Simulation summary

We ran r2SCAN meta-GGA on intermetallic TiNbNi2Zn2 in P-3m1 (+2% [1-100] uniaxial strain) and found that its lowest zone-center optical phonon frequency (negative if imaginary) is 102.8 cm^-1.
We ran DFT-LDA on NiAs-type STi ((10-10) biaxial strain, ε = -0.8%) and found that its lowest zone-center optical phonon frequency (negative if imaginary) is 266.1 cm^-1.
We ran r2SCAN+rVV10 on ZrRuBr6 (zirconium ruthenium bromide) in P31m and found that its lowest zone-center optical phonon frequency (negative if imaginary) is 46.97 cm^-1.
We ran HSE06 hybrid DFT on ScSbFe2O6 in R3 (on the lattice of ScSbNi2O6) and found that its maximum spin magnetic moment on a single atom is 3.711 μ_B.
When GaInS2Se in Cmc21 is calculated with GW (G₀W₀@r2SCAN), the calculated VBM–CBM gap is 2.59 eV.
We ran DFT (PBEsol) on Ta2W5 in R-3m (remark: without LO-TO splitting) and found that its maximum zone-center phonon frequency (no LO-TO splitting) is 204 cm^-1.
We ran HSE06 hybrid DFT on YNiAs (yttrium nickel arsenide) in P63/mmc and found that its lowest zone-center optical phonon frequency (negative if imaginary) is 79.08 cm^-1.
We ran PBEsol+DMFT on MgRuSn2O6 (magnesium ruthenium tin oxide) in C2/m and found that its long-time d-shell moment in the paramagnet (maximum over sites) is 0.604 μ_B, its highest instantaneous on-site magnetic moment of the d electrons is 1.364 μ_B and its quasiparticle mass enhancement is 1.887.